At the r2SCAN level, a (110) slab of L10 PdAu [P4/mmm, tetragonal] (slab thickness = 8.0 Å) shows a vacuum work function of 5.31 eV.